Relaxed structures from a DFT study of the Ga vacancy at the Ga core of the 30° Shockley partial in GaSb (F-43m)

They can include metastable forms and reference structures, such as a clean host or a free molecule. Learned potentials proposed many of the starting structures, and made any amorphous part.

The defect in the perfect supercell (Ga287Sb288, charge -1), relaxed in r2SCAN:
575
Lattice="22.5373 -21.2484 0 22.5373 21.2484 0 0 0 17.3492" pbc="T T T"
Sb 22.536 -18.594 -0.001
Ga 25.038 -17.707 -0.001
Sb 17.528 -15.054 0
Sb 25.039 -15.052 0.001
Ga 20.032 -14.167 0.001
Ga 27.542 -14.165 -0.001
Sb 12.52 -11.513 0
Sb 20.032 -11.509 0.001
Sb 27.543 -11.512 0.002
Ga 15.023 -10.626 0.001
Ga 22.537 -10.623 0.001
Sb 15.024 -7.967 0
Sb 22.541 -7.967 0.001
Ga 10.013 -7.084 0
Ga 17.529 -7.08 0.001
Ga 25.05 -7.086 0
Sb 10.016 -4.425 -0.001
Sb 17.531 -4.422 -0.001
Sb 25.052 -4.429 0
Ga 5.003 -3.543 -0.001
Ga 12.519 -3.537 -0.001
Ga 20.036 -3.536 0
Sb 5.007 -0.886 -0.001
Sb 12.52 -0.879 -0.001
Sb 20.034 -0.878 -0.001
Sb 27.556 -0.895 0
Ga 7.51 0.004 -0.001
Ga 15.023 0.011 -0.001
Ga 22.542 0.003 0
Sb 30.055 2.643 0
Sb 37.564 2.645 0
Sb 7.512 2.66 -0.001
Sb 22.537 2.66 -0.001
Ga 25.043 3.541 0
Ga 32.561 3.523 -0.001
Ga 40.066 3.534 -0.001
Ga 10.014 3.555 -0.001
Sb 25.038 6.198 -0.001
Sb 32.556 6.185 0
Ga 27.543 7.079 0
Ga 35.058 7.075 0
Sb 27.541 9.736 -0.001
Ga 30.045 10.619 0
Sb 30.047 13.277 -0.001
Ga 22.532 21.246 -0.001
Ga 33.816 -10.602 2.148
Sb 33.826 -7.949 2.143
Ga 36.375 -7.134 2.093
Ga 31.336 -3.572 2.145
Ga 38.805 -3.564 2.147
Sb 16.247 9.785 2.136
Sb 18.75 13.295 2.146
Ga 21.283 -17.709 2.168
Sb 21.284 -15.052 2.169
Sb 28.798 -15.049 2.168
Ga 16.276 -14.169 2.169
Ga 23.788 -14.165 2.169
Sb 16.276 -11.51 2.169
Sb 23.788 -11.509 2.171
Sb 31.309 -11.501 2.163
Ga 18.78 -10.623 2.17
Ga 26.294 -10.625 2.169
Sb 11.267 -7.969 2.168
Sb 18.782 -7.965 2.169
Sb 26.306 -7.97 2.167
Ga 13.771 -7.081 2.169
Ga 21.288 -7.08 2.17
Ga 28.82 -7.095 2.155
Sb 36.308 -4.457 2.156
Sb 6.258 -4.428 2.167
Sb 13.773 -4.423 2.168
Sb 21.29 -4.423 2.169
Sb 28.819 -4.438 2.163
Ga 8.761 -3.54 2.168
Ga 16.277 -3.535 2.168
Ga 23.798 -3.543 2.168
Sb 1.25 -0.887 2.167
Sb 8.764 -0.883 2.168
Sb 16.277 -0.877 2.167
Sb 23.795 -0.885 2.168
Sb 31.317 -0.909 2.163
Sb 38.815 -0.9 2.165
Ga 3.752 -0.001 2.168
Ga 11.267 0.007 2.168
Ga 18.781 0.011 2.167
Ga 26.303 -0.006 2.167
Ga 33.827 -0.039 2.151
Ga 41.313 -0.007 2.165
Sb 33.816 2.629 2.162
Sb 3.755 2.656 2.168
Sb 11.267 2.664 2.167
Sb 18.777 2.669 2.165
Sb 26.296 2.651 2.169
Sb 41.318 2.652 2.169
Ga 6.258 3.545 2.168
Ga 28.803 3.532 2.168
Ga 36.313 3.53 2.168
Ga 13.769 3.559 2.165
Ga 21.284 3.55 2.167
Sb 13.766 6.217 2.161
Sb 21.278 6.206 2.164
Sb 28.797 6.19 2.169
Sb 36.31 6.191 2.169
Ga 8.763 7.095 2.165
Ga 16.262 7.125 2.155
Ga 23.784 7.087 2.168
Ga 31.302 7.073 2.168
Sb 23.78 9.742 2.164
Sb 31.3 9.732 2.168
Ga 18.756 10.643 2.161
Ga 26.286 10.623 2.168
Ga 33.803 10.62 2.169
Sb 26.286 13.28 2.165
Ga 21.257 14.166 2.16
Ga 28.791 14.162 2.168
Sb 21.28 16.822 2.163
Ga 23.782 17.704 2.167
Sb 22.536 -18.594 4.337
Ga 25.039 -17.707 4.337
Sb 17.529 -15.052 4.338
Sb 25.041 -15.051 4.338
Ga 20.032 -14.165 4.338
Ga 27.545 -14.164 4.337
Sb 12.52 -11.513 4.337
Sb 20.032 -11.508 4.339
Sb 27.548 -11.509 4.337
Ga 15.023 -10.625 4.338
Ga 22.537 -10.623 4.339
Ga 30.056 -10.625 4.332
Sb 15.025 -7.966 4.337
Sb 22.542 -7.966 4.338
Sb 30.061 -7.97 4.334
Ga 10.012 -7.084 4.337
Ga 17.529 -7.079 4.338
Ga 25.052 -7.086 4.336
Ga 32.575 -7.099 4.318
Sb 10.016 -4.427 4.336
Sb 17.531 -4.421 4.337
Sb 25.053 -4.429 4.336
Sb 32.566 -4.439 4.334
Sb 40.06 -4.429 4.328
Ga 27.564 -3.553 4.332
Ga 35.075 -3.561 4.323
Ga 5.004 -3.543 4.337
Ga 12.519 -3.538 4.337
Ga 20.037 -3.535 4.338
Sb 5.007 -0.886 4.336
Sb 12.52 -0.88 4.336
Sb 20.034 -0.876 4.337
Sb 27.557 -0.895 4.336
Sb 35.066 -0.9 4.335
Sb 42.568 -0.889 4.335
Ga 7.509 0.002 4.337
Ga 15.024 0.01 4.335
Ga 22.542 0.003 4.338
Ga 30.065 -0.018 4.332
Ga 37.568 -0.012 4.332
Sb 30.056 2.642 4.336
Sb 37.565 2.648 4.337
Sb 7.511 2.658 4.336
Sb 15.022 2.668 4.334
Sb 22.537 2.66 4.337
Ga 10.014 3.55 4.336
Ga 25.044 3.54 4.338
Ga 32.562 3.521 4.332
Ga 40.066 3.538 4.337
Ga 17.523 3.561 4.331
Sb 10.015 6.205 4.335
Sb 17.517 6.22 4.326
Sb 25.039 6.197 4.337
Sb 32.557 6.183 4.335
Ga 12.518 7.099 4.334
Ga 20.024 7.095 4.333
Ga 27.544 7.078 4.338
Ga 35.058 7.076 4.337
Sb 20.02 9.75 4.329
Sb 27.541 9.735 4.337
Sb 12.517 9.751 4.328
Ga 15.023 10.636 4.331
Ga 22.525 10.629 4.334
Ga 30.046 10.617 4.338
Sb 15.019 13.286 4.33
Sb 22.525 13.284 4.329
Sb 30.046 13.275 4.336
Ga 17.521 14.16 4.331
Ga 25.03 14.164 4.334
Sb 25.038 16.82 4.335
Ga 20.024 17.7 4.333
Ga 22.532 21.246 4.336
Ga 21.283 -17.708 6.506
Sb 21.284 -15.051 6.506
Sb 28.798 -15.048 6.506
Ga 16.276 -14.166 6.506
Ga 23.788 -14.165 6.506
Sb 16.276 -11.508 6.506
Sb 23.79 -11.508 6.507
Sb 31.305 -11.504 6.506
Ga 18.78 -10.621 6.507
Ga 26.297 -10.625 6.507
Sb 11.267 -7.97 6.506
Sb 18.783 -7.964 6.506
Sb 26.301 -7.969 6.507
Sb 33.808 -7.965 6.506
Ga 13.771 -7.081 6.506
Ga 21.29 -7.079 6.507
Ga 28.811 -7.092 6.507
Ga 36.317 -7.09 6.505
Sb 6.259 -4.429 6.505
Sb 13.773 -4.423 6.505
Sb 21.292 -4.422 6.506
Sb 28.81 -4.434 6.507
Sb 36.311 -4.432 6.505
Ga 31.32 -3.559 6.506
Ga 38.816 -3.554 6.505
Ga 8.762 -3.541 6.505
Ga 16.277 -3.534 6.506
Ga 23.801 -3.543 6.507
Sb 1.25 -0.887 6.505
Sb 8.763 -0.884 6.505
Sb 16.276 -0.876 6.505
Sb 23.797 -0.886 6.506
Sb 31.312 -0.899 6.507
Sb 38.815 -0.894 6.505
Ga 3.753 0 6.505
Ga 11.266 0.006 6.505
Ga 18.78 0.014 6.505
Ga 26.306 -0.008 6.507
Ga 33.817 -0.015 6.506
Ga 41.316 -0.006 6.505
Sb 26.298 2.65 6.506
Sb 33.812 2.645 6.506
Sb 3.755 2.656 6.505
Sb 11.267 2.662 6.505
Sb 18.775 2.674 6.505
Sb 41.318 2.653 6.506
Ga 6.258 3.545 6.505
Ga 21.283 3.55 6.505
Ga 28.805 3.529 6.507
Ga 36.314 3.534 6.506
Ga 13.77 3.554 6.505
Sb 13.767 6.208 6.505
Sb 21.278 6.206 6.504
Sb 28.799 6.188 6.506
Sb 36.311 6.193 6.506
Ga 8.765 7.09 6.505
Ga 16.271 7.095 6.504
Ga 23.784 7.086 6.506
Ga 31.305 7.068 6.507
Sb 16.269 9.746 6.504
Sb 23.78 9.742 6.504
Sb 31.302 9.729 6.506
Ga 11.276 10.628 6.505
Ga 18.772 10.632 6.504
Ga 26.286 10.622 6.506
Ga 33.803 10.62 6.506
Sb 18.777 13.286 6.504
Sb 26.285 13.279 6.504
Ga 21.278 14.166 6.504
Ga 28.79 14.162 6.506
Sb 21.28 16.822 6.504
Ga 23.783 17.705 6.505
Sb 22.536 -18.594 8.674
Ga 25.039 -17.707 8.675
Sb 17.529 -15.052 8.674
Sb 25.041 -15.051 8.675
Ga 20.032 -14.165 8.675
Ga 27.545 -14.164 8.675
Sb 12.52 -11.513 8.675
Sb 20.032 -11.507 8.675
Sb 27.549 -11.508 8.676
Ga 15.023 -10.624 8.675
Ga 22.537 -10.623 8.675
Ga 30.056 -10.625 8.68
Sb 15.025 -7.966 8.675
Sb 22.542 -7.966 8.676
Sb 30.061 -7.969 8.679
Ga 10.012 -7.085 8.675
Ga 17.529 -7.078 8.675
Ga 25.052 -7.086 8.679
Ga 32.575 -7.099 8.694
Sb 10.016 -4.427 8.674
Sb 17.531 -4.42 8.674
Sb 25.053 -4.429 8.678
Sb 32.566 -4.438 8.68
Sb 40.06 -4.429 8.681
Ga 27.564 -3.553 8.682
Ga 35.075 -3.561 8.688
Ga 5.004 -3.543 8.673
Ga 12.519 -3.538 8.674
Ga 20.037 -3.534 8.675
Sb 5.007 -0.886 8.674
Sb 12.52 -0.88 8.674
Sb 20.035 -0.876 8.674
Sb 27.557 -0.895 8.678
Sb 35.066 -0.9 8.677
Sb 42.568 -0.889 8.675
Ga 7.51 0.003 8.674
Ga 15.023 0.01 8.675
Ga 22.543 0.003 8.675
Ga 30.066 -0.018 8.682
Ga 37.567 -0.011 8.678
Sb 30.057 2.642 8.679
Sb 37.565 2.649 8.675
Sb 7.511 2.658 8.674
Sb 15.021 2.668 8.675
Sb 22.537 2.66 8.674
Ga 25.044 3.54 8.675
Ga 32.563 3.521 8.681
Ga 40.066 3.538 8.675
Ga 10.014 3.55 8.674
Ga 17.523 3.562 8.678
Sb 10.015 6.205 8.676
Sb 17.518 6.22 8.682
Sb 25.039 6.197 8.674
Sb 32.557 6.183 8.678
Ga 12.518 7.099 8.675
Ga 20.025 7.095 8.675
Ga 27.545 7.078 8.675
Ga 35.058 7.077 8.675
Sb 20.021 9.749 8.678
Sb 27.541 9.735 8.674
Sb 12.517 9.751 8.682
Ga 15.023 10.636 8.677
Ga 22.525 10.628 8.675
Ga 30.046 10.617 8.675
Sb 15.019 13.286 8.68
Sb 22.525 13.283 8.678
Sb 30.046 13.276 8.674
Ga 17.521 14.161 8.676
Ga 25.03 14.164 8.675
Sb 25.038 16.82 8.673
Ga 20.024 17.701 8.675
Ga 22.532 21.246 8.674
Ga 21.283 -17.708 10.843
Sb 21.284 -15.051 10.843
Sb 28.798 -15.048 10.844
Ga 16.276 -14.169 10.844
Ga 23.788 -14.165 10.844
Sb 16.276 -11.51 10.844
Sb 23.788 -11.509 10.843
Sb 31.309 -11.501 10.849
Ga 18.78 -10.622 10.844
Ga 26.294 -10.625 10.844
Sb 11.267 -7.969 10.843
Sb 18.782 -7.965 10.843
Sb 26.306 -7.97 10.847
Ga 13.771 -7.081 10.844
Ga 21.288 -7.08 10.845
Sb 6.258 -4.428 10.842
Sb 13.773 -4.423 10.843
Sb 21.29 -4.422 10.843
Ga 8.761 -3.54 10.842
Ga 16.277 -3.535 10.844
Ga 23.799 -3.542 10.846
Sb 1.25 -0.887 10.843
Sb 8.764 -0.883 10.842
Sb 16.277 -0.877 10.843
Sb 23.795 -0.885 10.844
Sb 38.815 -0.899 10.845
Ga 3.752 0 10.842
Ga 11.267 0.008 10.842
Ga 18.781 0.011 10.844
Ga 26.303 -0.006 10.847
Ga 41.313 -0.006 10.845
Sb 3.755 2.656 10.843
Sb 11.267 2.665 10.843
Sb 18.778 2.669 10.845
Sb 26.297 2.651 10.844
Sb 41.318 2.652 10.842
Ga 6.258 3.545 10.843
Ga 28.803 3.532 10.846
Ga 36.313 3.531 10.844
Ga 13.769 3.56 10.844
Ga 21.284 3.55 10.844
Sb 13.766 6.217 10.848
Sb 21.279 6.206 10.845
Sb 28.798 6.191 10.844
Sb 36.31 6.191 10.844
Ga 8.763 7.095 10.845
Ga 23.784 7.087 10.843
Ga 31.303 7.073 10.845
Sb 23.781 9.742 10.844
Sb 31.301 9.732 10.844
Ga 18.757 10.643 10.845
Ga 26.286 10.623 10.843
Ga 33.803 10.621 10.844
Sb 26.286 13.279 10.844
Ga 21.256 14.166 10.847
Ga 28.791 14.162 10.843
Sb 21.28 16.822 10.844
Ga 23.782 17.705 10.841
Ga 33.816 -10.602 10.862
Sb 33.826 -7.949 10.868
Ga 28.821 -7.096 10.859
Ga 36.375 -7.134 10.917
Sb 36.308 -4.457 10.855
Sb 28.819 -4.438 10.851
Ga 31.336 -3.572 10.869
Ga 38.805 -3.563 10.863
Sb 31.317 -0.909 10.852
Ga 33.827 -0.039 10.862
Sb 33.816 2.629 10.852
Ga 16.262 7.125 10.853
Sb 16.247 9.785 10.871
Sb 18.751 13.294 10.861
Sb 22.536 -18.594 13.011
Ga 25.038 -17.707 13.012
Sb 17.528 -15.054 13.012
Sb 25.039 -15.052 13.012
Ga 20.032 -14.166 13.012
Ga 27.543 -14.165 13.013
Sb 12.52 -11.513 13.013
Sb 20.032 -11.508 13.012
Sb 27.543 -11.511 13.011
Ga 15.023 -10.625 13.013
Ga 22.538 -10.623 13.013
Ga 30.047 -10.623 13.019
Sb 15.024 -7.966 13.012
Sb 22.541 -7.966 13.012
Sb 30.085 -7.972 13.021
Ga 10.013 -7.084 13.012
Ga 17.529 -7.08 13.013
Ga 25.05 -7.086 13.015
Sb 32.596 -4.474 13.025
Sb 10.016 -4.426 13.011
Sb 17.531 -4.422 13.012
Sb 25.052 -4.429 13.014
Sb 40.06 -4.438 13.03
Ga 27.564 -3.554 13.019
Ga 5.003 -3.542 13.011
Ga 12.519 -3.537 13.012
Ga 20.037 -3.536 13.013
Sb 5.007 -0.886 13.011
Sb 12.52 -0.879 13.011
Sb 20.035 -0.878 13.012
Sb 27.556 -0.895 13.014
Sb 35.08 -0.946 13.029
Sb 42.57 -0.889 13.011
Ga 7.51 0.004 13.011
Ga 15.023 0.011 13.012
Ga 22.542 0.003 13.013
Ga 30.065 -0.017 13.018
Ga 37.563 -0.018 13.017
Sb 30.055 2.643 13.014
Sb 37.564 2.646 13.012
Sb 7.512 2.66 13.012
Sb 15.022 2.67 13.012
Sb 22.537 2.66 13.012
Ga 25.044 3.541 13.013
Ga 32.561 3.523 13.015
Ga 40.066 3.535 13.012
Ga 10.014 3.555 13.011
Ga 17.523 3.564 13.013
Sb 10.017 6.211 13.014
Sb 17.517 6.223 13.015
Sb 25.038 6.198 13.012
Sb 32.556 6.185 13.013
Ga 12.515 7.124 13.013
Ga 20.023 7.103 13.012
Ga 27.544 7.079 13.013
Ga 35.058 7.075 13.013
Sb 27.541 9.737 13.012
Sb 12.516 9.778 13.042
Sb 20.014 9.756 13.016
Ga 22.519 10.631 13.011
Ga 30.046 10.619 13.012
Ga 14.99 10.775 13.025
Sb 22.52 13.286 13.014
Sb 30.046 13.277 13.012
Ga 17.398 14.141 13.009
Ga 25.025 14.165 13.012
Sb 25.037 16.821 13.011
Ga 20.013 17.7 13.01
Ga 22.532 21.246 13.011
Ga 32.626 -7.152 13.121
Ga 35.129 -3.633 13.098
Sb 14.859 13.431 13.25
Ga 21.282 -17.709 15.18
Sb 21.283 -15.051 15.181
Sb 28.796 -15.051 15.18
Ga 16.276 -14.17 15.181
Ga 23.788 -14.165 15.181
Sb 16.276 -11.511 15.181
Sb 23.788 -11.509 15.181
Sb 31.304 -11.503 15.181
Ga 18.78 -10.624 15.181
Ga 26.295 -10.625 15.181
Ga 33.766 -10.494 15.179
Sb 11.267 -7.969 15.18
Sb 18.782 -7.966 15.181
Sb 26.304 -7.97 15.182
Sb 34.13 -7.877 15.18
Ga 13.771 -7.082 15.181
Ga 21.289 -7.081 15.182
Ga 28.818 -7.099 15.182
Sb 36.369 -4.737 15.181
Sb 6.258 -4.427 15.179
Sb 13.773 -4.423 15.18
Sb 21.29 -4.423 15.181
Sb 28.822 -4.439 15.182
Ga 31.342 -3.576 15.182
Ga 38.731 -3.569 15.179
Ga 8.761 -3.54 15.18
Ga 16.277 -3.535 15.181
Ga 23.798 -3.543 15.182
Sb 1.249 -0.888 15.179
Sb 8.763 -0.882 15.18
Sb 16.277 -0.877 15.179
Sb 23.795 -0.886 15.181
Sb 31.317 -0.911 15.182
Sb 38.816 -0.901 15.18
Ga 3.751 -0.001 15.18
Ga 11.266 0.009 15.18
Ga 18.781 0.012 15.18
Ga 26.303 -0.006 15.182
Ga 33.825 -0.035 15.181
Ga 41.312 -0.01 15.18
Sb 33.814 2.633 15.181
Sb 3.753 2.654 15.18
Sb 11.267 2.666 15.179
Sb 18.777 2.67 15.179
Sb 26.297 2.651 15.181
Sb 41.318 2.651 15.18
Ga 6.255 3.545 15.18
Ga 28.803 3.533 15.182
Ga 36.313 3.529 15.181
Ga 13.768 3.562 15.179
Ga 21.284 3.552 15.18
Sb 13.765 6.221 15.179
Sb 21.277 6.208 15.179
Sb 28.797 6.191 15.181
Sb 36.311 6.19 15.181
Ga 8.759 7.097 15.18
Ga 16.259 7.134 15.178
Ga 23.783 7.088 15.18
Ga 31.302 7.073 15.181
Sb 23.779 9.744 15.179
Sb 31.3 9.732 15.18
Sb 16.236 9.794 15.178
Ga 26.284 10.624 15.18
Ga 33.803 10.62 15.181
Ga 18.743 10.659 15.178
Sb 18.731 13.31 15.177
Sb 26.285 13.28 15.179
Ga 21.241 14.165 15.178
Ga 28.79 14.164 15.18
Sb 21.276 16.822 15.178
Ga 23.777 17.704 15.179
Sb 14.861 13.431 17.111
Ga 32.627 -7.153 17.239
Ga 30.047 -10.623 17.343
Sb 30.085 -7.972 17.342
Sb 32.597 -4.474 17.338
Sb 40.06 -4.437 17.328
Ga 27.564 -3.554 17.345
Ga 35.129 -3.632 17.262
Sb 35.08 -0.946 17.333
Sb 42.57 -0.89 17.347
Ga 30.065 -0.018 17.345
Ga 37.564 -0.018 17.343
Sb 15.021 2.67 17.346
Ga 17.523 3.564 17.346
Sb 10.017 6.21 17.346
Sb 17.516 6.223 17.341
Ga 12.515 7.124 17.344
Ga 20.022 7.103 17.347
Sb 12.516 9.778 17.317
Sb 20.013 9.756 17.34
Ga 22.519 10.631 17.347
Ga 14.99 10.774 17.33
Sb 22.519 13.286 17.342
Ga 17.4 14.141 17.346
Ga 25.025 14.165 17.347
Sb 25.036 16.821 17.347
Ga 20.013 17.7 17.347
